Computed values

[PBEsol on HSE06 geometries] monoclinic zirconium oxide (space group P2_1/c), Sr–F complex (Sr_Zr–F_O), charge 0, spin 1/2, on the O site with 3 Zr at a mean 2.09 Å, about C1 symmetry, nucleus: Zr with 7 O at 1.99 to 2.37 Å, 2.12 Å from the atom with the most spin (remark: this charge is never the stable one): quadrupole coupling eQVzz/h of ⁹¹Zr = -44.1 MHz, net spin on the atom (in its Voronoi cell) = -0.010 electrons